According to r2SCAN+rVV10, Cs3MnZr7Cl20 in R-3c has a hole mass (in the ab plane) of 3.3 m_e and a hole mass (along c) of 2.6 m_e.
At the r2SCAN+rVV10 level, C16H15NO2S in P-1 shows a quadrupole coupling size (S) of 34.8 MHz and a highest NQR line (S) of 17.9 MHz.
At the r2SCAN+rVV10 level, In12SnBi7 in R-3 shows a plasma frequency of 3.47 eV, a rms Fermi velocity of 5.60 ×10⁵ m/s, a resistivity times mean free path of 24.5 ×10⁻¹⁶ Ω m², a lowest plasma frequency of 3.44 eV, a highest plasma frequency of 3.54 eV and a resistivity times mean free path along best axis of 23.9 ×10⁻¹⁶ Ω m².
At the r2SCAN level, BaAu2Al3 in C2/m shows a reflectance (450 nm) of 57 %, a reflectance (550 nm) of 58 %, a reflectance (633 nm) of 63 % and a reflectance (650 nm) of 64 %.